At the r²SCAN level, monoclinic EuNbO4 in P2/c shows a density ρ of 7.06 g/cm³, an energy above the lowest-energy combination of other phases of 120 meV atom⁻¹ and a crystal binding energy relative to isolated atoms of 6.37 eV atom⁻¹. At the r²SCAN level, Sr2MnZn2Sb2O2 in I4/mmm shows a density ρ of 5.92 g/cm³, a crystal binding energy relative to isolated atoms of 3.71 eV atom⁻¹ and a Fermi-level density of states of 0.049 per eV per atom.